[derived from diffusion Monte Carlo on cohesion (with LDA's fixed nodes) and from the RPA on formation and cohesion (on r2SCAN's orbitals)] As2TeSe2 [Pmn21]: cohesive-energy deficit in the random-phase approximation (RPA) = 0.11 eV per atom